At the DFT-r2SCAN level, the (110) surface of half-Heusler YAuSn (F-43m) (4.7 Å film) shows a surface energy σ of 1.21 J/m².
At the PET-MAD-S 1.6 (machine-learned potential) level, MoWVSi6 (Fmm2) (remark: without LO-TO splitting) shows an ω_max(Γ) of 454 1/cm.
At the DFT-PBEsol level, Ga4Al2ZnAgHf4 (P-1) shows an average nearest-neighbor distance around Ga (CN = 6) of 2.615 Å.
At the r²SCAN+D3(BJ)-ATM level, ThBaTe4 (C2/m) shows an electronic DOS in a window of about ±0.4 eV centered on the Fermi energy of 0.109 states/eV per atom.
According to DFT (LDA), a SnPbSSe(11-20) slab (R3m) (4.2 Å slab) (remark: doubtful: it includes the strain energy of another functional's geometry) has a surface energy σ of 0.39 J/m².
According to DFT-HSE06, a sheet of W2S3Se (Cm) (2 layers) (remark: doubtful) has an electron affinity (EA) of 3.32 eV.
According to LAK, the (010) face of TiO2 (titania) (Pnma) (9.4 Å slab) (remark: doubtful: it includes the strain energy of another functional's geometry) has a surface energy σ of 0.70 J/m². Measurements on TiO2 (rutile, P42/mnm) find a mean surface energy of 2.2 J/m² (surface enthalpy).
According to PET-OMat-S+D3(BJ) (machine-learned potential), Cd4STe2Se (Pmm2) has a K_0 of 46 GPa.
According to PBE+D4, a GaInAsSb(11-20) slab (P3m1) (8.7 Å slab) has an electron affinity (EA) of 3.93 eV.
At the AM05 level, a GeSiCSn(11-20) slab (P3m1) (3.7 Å slab) (remark: doubtful: it includes the strain energy of another functional's geometry) shows a surface energy σ of 0.84 J/m².
At the DFT-r2SCAN level, an ultrathin sheet of BiSb3S3Te3 (remark: doubtful) shows a VBM depth below vacuum of 5.53 eV.
At the DFT-PBEsol level, Al3GaH12 (R-3m) shows a D_calc of 1.451 g/cm³, an average distance from each atom to its closest neighbor of 1.725 Å, an a-axis length of 6.400 Å, a c of 15.76 Å, an average nearest-neighbor distance around Al (CN = 6) of 1.726 Å and an average nearest-neighbor distance around Ga (CN = 6) of 1.727 Å.